DFT results

Y on the Hf sublattice paired with a missing O atom at the 180° ferroelectric domain wall on (100) in polar orthorhombic (Pca2₁) Hf₀.₅Zr₀.₅O₂ (wall retaining the tetragonal pattern and polar-layer alignment and moving with O kept inside its cation tetrahedron, layer-by-layer cation order along [001], q = +1, defect at reduced coordinates (0, 0, 0) and (0.25, -0.25, 0.25) of the nonpolar parent structure, 3-fold oxygen site, 51 Å² of wall per defect) was studied in LDA on r2SCAN+rVV10 geometries (remark: not checked against measurements; the defect changes its form as the wall passes; a layer can be half reversed, so the wall's places are only nominal; the wall slides freely from some places; the fixed cell favours places midway through a step; depends on the cell's width; uncorrected for its images' field, which can attract the wall), where its ΔE_barrier for the DW to pass the defect, overall, easier direction equals 0.876 eV and its Ea for domain-wall motion past the defect (overall, hard direction) equals 1.047 eV.

Within ωB97M-V//ωB97X-D3(BJ), gaseous MoCpH(CO)2⁺ (cation of: dicarbonyl(cyclopentadienyl)hydridomolybdenum) is found to have a multiplicity of the most stable spin state of 2.

The etch step *TiF + *O + HF(g) + H2O(g) → *TiF-F + *O-H + H2O(g) (HF splitting its H-F bond over TiF and O, with H2O as the proton's relay) on fluorinated anatase TiO2(001), with 4.7 terminal F per nm² (1.28 nm² surface cell) was studied in RPBE//r2SCAN+rVV10 (remark: not checked against measurements; a barrierless path may exist; a higher saddle may lie on the way; the saddle covers only a later part of the step), where its activation energy from the initial state equals 0.11 eV, its energy of the transition state relative to the isolated reactants equals -0.11 eV and its overall barrier height with desorption, max(Ej − Ei) for state j after state i equals 0.31 eV.

Within PBEsol, the bcc Mo(110) metal-to-metal contact with an interfacial layer of melt-quenched Ti₂ON, ca. 10 Å thick (3 small samples computed, value for the lowest in energy, bottom layer written first and top layer last, close-packed atomic rows parallel) (remark: the same calculation in r2SCAN missed its lab check; a learned potential made the glass) is found to have a rigid work of separation at the weakest rigid cut of 4.58 J/m^2, a relaxed W_sep at the weakest rigid cut of 3.95 J/m^2, an unrelaxed work of separation of the lower Mo/Ti₂ON interface of 4.80 J/m^2 and an unrelaxed separation work between the Ti₂ON and the overlying Mo of 4.58 J/m^2.

Within HISS, the O-site N dopant in amorphous InGaZnO (In/Ga/Zn = 1/2/1) (for EF at the conduction band minimum and ½N₂ and ½O₂ reservoirs, at the oxygen site formerly bound to gallium at 1.88, 1.93 and 1.98 Å) (remark: a learned potential made the glass; not checked against measurements, and a related check on crystals missed; one site in one model; includes a lasting rearrangement of the glass) is found to have a charged-state formation energy (q = -1) of 3.22 eV.

antipolar orthorhombic Pbca ZrO₂ with a scandium cation fraction of 6.25% and a compensating oxygen-vacancy concentration of 1.56% of O sites (polar-phase (001) in-plane lattice, ε∥ = -2%, this phase in its lowest-energy epitaxial orientation, single quasirandom Zr₃₀Sc₂O₆₃ supercell) was studied in r2SCAN+rVV10 (remark: not checked against measurements), where its energy relative to the polar o-phase (Pca2_1) film equals -41.4 meV per formula unit.

Within r²SCAN, the O-site F dopant in amorphous InGaZnO (In/Ga/Zn = 1/1/2) (charge +1, as a fluoride ion, with F bonded to Zn at 2.05 Å, Zn at 2.09 Å, In at 2.21 Å) (remark: a learned potential made the glass) is found to have a maximum harmonic wavenumber ν̃_max of the defect atoms, host held fixed of 342 1/cm and a net atomic charge of that F from Bader analysis of -0.80 e.

Within ωB97X-D3(BJ), the AlH(CH₃)₂ + SiH₂Cl₂ → AlH₂(CH₃) + SiHCl₂CH₃ TS (ligand exchange, gas phase) (singlet PES) is found to have a distance between the Al and C atoms of the bond being broken of 2.09 Å, a Mayer bond order for the Al-C bond being cleaved of 0.60, a distance between the Si and H atoms of the bond being broken of 1.60 Å, a Mayer bond order for the Si-H bond being cleaved of 0.53, a forming Al–H bond length of 1.70 Å and a Mayer's bond order for the nascent aluminum-hydrogen bond of 0.38.

the gas-phase dissociation BeO⁺ → Be⁺ + O was studied in ωB97M-V//ωB97X-D3(BJ) (remark: not checked against measurements), where its dissociation energy D_0 equals 3.76 eV.

An O atom (bonded to 3 In; 3.10 Å from the defect) at an O vacancy holding two H (charge 0; as two H on metals; the missing O was bonded to 4 In; nearest metals In at 2.1 Å, In at 2.2 Å, In at 2.6 Å, In at 2.6 Å and In at 3.5 Å) in amorphous indium-gallium oxide (2:1 In:Ga) was studied in HSE06 on r2SCAN geometries (remark: such values missed their lab check; a learned potential made the glass), where its nuclear quadrupole coupling constant C_Q of ¹⁷O equals 5.05 MHz.

Within optB88-vdW//r2SCAN+rVV10, tricarbonyl(trimethylenemethane)ruthenium adsorbed on a full inhibitor layer of butanethiol (bound by BuSH + OH* → C4H9S* + H2O; 3.1 per nm²), less one molecule per cell, on amorphous Ta₂O₅ with 4.7 OH per 100 Å² of surface (1.27 nm² supercell) (remark: not checked against measurements; one patch of a glass that a learned potential made; the slab has a lower form) is found to have an energy of molecular adsorption, with negative values meaning bound of -1.25 eV.

Within r²SCAN, an Al-on-Hf substitution adjacent to a Si-on-Hf substitution in m-hafnium oxide (charge -1, C1 symmetry, local vibrational mode: the highest of 3) is found to have a fraction of the mode's kinetic energy localized on the defect's Si atom of 0.34, a fraction of the mode's kinetic energy on one O atom 1.65 Å from the defect Si atom of 0.29 and a fraction of the mode's kinetic energy on one O atom 1.66 Å from the defect Si atom of 0.27.

Within ωB97X-D3(BJ), the bimolecular gas-phase O-transfer step from Ni(CO)₃ + N₂O to NiO(CO)₃ + N₂ is found to have an activation entropy ΔS‡ at 298 K and 1 bar (triplet pathway, relative to isolated reactants) of -118.9 J/(mol K) and a zero-point component of ΔH‡ for the S = 1 pathway vs. separated reactants of -5.7 kJ/mol.

Within r2SCAN on r2SCAN+rVV10 geometries, a surface O atom (bonded to 2 Si, and to Hf of the adsorbate; 1.0 Å below the adsorbate-free surface's top heavy atom; one of 2 alike) beside intact adsorbed HfF4 on amorphous SiO₂ after drying, with 1.4 free OH/nm² and exposed, strained Si centers (surface coverage 0.69 nm⁻²) (remark: one small patch, and a learned potential made the glass; the surface is metastable, as it has a lower form; partly dissociated, with a bond stretched by over 18%; at best metastable, as a reacted form is lower) is found to have a ground-state Bader charge of O of -1.56 e, a Bader atomic charge q(O) in the core-hole final state, hole charge counted of -0.91 e and a range (max − min) of O 1s shifts over like atoms in the initial-state approximation of 0.19 eV.

the gas-phase dissociation GaMe(OH)⁺ → Ga(OH) + CH3⁺ was studied in ωB97M-V//ωB97X-D3(BJ) (remark: not checked against measurements), where its dissociation energy D_0 equals 3.89 eV.

Within r2SCAN on r2SCAN+rVV10 geometries, an I atom (bonded to Si, and to Ir of the surface; one of 2 alike) of intact adsorbed SiH2I2 on clean Ir(111) (surface coverage 0.98 nm⁻²) (remark: at best metastable, as a reacted form is lower) is found to have a ground-state Bader charge of I of -0.31 e, a Bader atomic charge q(I) in the core-hole final state, hole charge counted of 0.00 e and a ΔN_Bader of the adsorbate (core-hole state minus ground state, overestimates charge transfer) of 0.73.

Within ωB97M-V//r2SCAN+rVV10 with a CCSD(T) cluster correction, the reaction AsH3(g) + H* → AsH2* + H2(g) (exchange with a surface group; the two bonds swap partners) at a surface Si atom on H/Si(110) (1.25 nm² surface cell) (remark: not checked against measurements) is found to have an activation energy from the adsorbed state of 2.43 eV, an apparent activation energy (TS relative to the separated reactants) of 2.24 eV, a reverse activation barrier measured from the adsorbed final state of 2.66 eV and an overall kinetic barrier for reaction and desorption (largest cumulative climb between any state and a later one) of 2.43 eV.

the aqueous cleavage of the Si-N bond of Si(NH2)3-NHSiH3 (a cluster model of silicon nitride) by HO2⁻ (keeping its O-O bond) (explicit solvation by 3 further H2O, 1 mol dm⁻³ etchant, by an associative mechanism) was studied in ωB97M-V/SMD//B3LYP-D4 (remark: this method missed its lab check), where its electronic energy of the entrance-channel complex relative to the separated-reactant asymptote equals -43.0 kJ/mol, its electronic energy of the Si–O bond-forming first transition state with respect to the separated reactants equals -21.6 kJ/mol, its electronic energy of the first intermediate (adduct) relative to the separated reactants equals -41.5 kJ/mol, its electronic energy of TS2 (H transfer) relative to the separated reactants equals -4.7 kJ/mol, its electronic energy ΔE of intermediate 2 (adduct) referenced to the free reactants equals -15.1 kJ/mol and its Eel(TS3, Si–N breaking and H transfer) − Eel(separated reactants) equals -10.2 kJ/mol.

Within LAK with a full core hole on r2SCAN geometries, an O atom (neighbours Zn at 2.05 Å (which has 4 O), Ga at 2.05 Å (5 O), In at 2.17 Å (5 O), In at 2.23 Å (5 O)) in amorphous In-Ga-Zn oxide (In:Ga:Zn = 4:1:1) (defect-free, quenched sample 4, 1 eV broadening, energy scale calibrated to ZnO's measured peak) (remark: not checked against measurements; a learned potential made the glass) is found to have a peak absorption cross section at the oxygen K edge (1st peak out of 3) of 0.97 Mb, a maximum cross-section σ_max of O K-edge absorption peak 2 of 3 of 0.70 Mb and a σ_peak (O K-edge XAS, peak 3 of 3) of 0.56 Mb.

a free-standing (001) film of 6 cation layers cut from polar orthorhombic (Pca21) ZrO2 (polar axis c, with 1 × (F⁻ added on the positive face and H⁺ added on the negative face) per 27 Å² cell) was studied in r2SCAN+rVV10 (remark: not checked against measurements), where its average M–O_2c bond length on the negative polar face equals 2.01 Å, its average net Bader charge of O with 2 cation neighbors at the P− surface equals -1.24 e, its average M–O_3c bond length on the negative polar face equals 2.18 Å, its average net Bader charge of O with 3 cation neighbors at the P− surface equals -1.35 e, its mean bond distance to the cations for 2-coordinate OH on the negatively polarised face equals 2.19 Å and its mean Bader charge on OH bonded to 2 cations at the negative polar face equals -0.68 e.

a restructured, hydroxylated h-La₂O₃(0001) surface bearing OH, after OH-to-Br exchange at 7.5 sites per nm² (1.20 nm² surface cell) was studied in HSE06//r2SCAN+rVV10 (remark: a rebuilt layer, which a real surface needn't reach), where its change in vacuum level on surface modification, aligned to the potential in the slab interior equals 1.58 eV.

an R-stacked bilayer of trigonal prismatic WS₂ with the top-layer anions directly above the bottom-layer metal atoms (under -4% biaxial strain, stacking listed bottom to top, anions in uppercase) was studied in rev-vdW-DF2 with spin-orbit coupling (remark: not checked against measurements), where its energy difference between the two topmost valence bands at K equals 53 meV and its change in average atomic-site electrostatic potential from the bottom layer to the top layer equals -43.9 mV.

Within r2SCAN+rVV10//rev-vdW-DF2, a (101) slab of nickel monosilicide (Pnma) (outer planes as cut: Si/Si/Si/Ni at depths of 0.0/0.7/1.4/1.5 Å, axes: 5.2 × 3.4 × 5.6 Å) (remark: not checked against measurements) is found to have a γ_surf (at mid-range chemical potentials) of 2.52 J/m^2.

An O atom (bonded to 1 In, 1 Ga and 1 Zn at 1.83 to 2.14 Å) in amorphous InGaZnO₄ with a low mass density of 5.53 g cm⁻³ (undefected host, quenched structure no. 8) was studied in r2SCAN with semicore states (remark: such values missed their lab check; a learned potential made the glass), where its nuclear quadrupole coupling constant C_Q of ¹⁷O equals 5.33 MHz.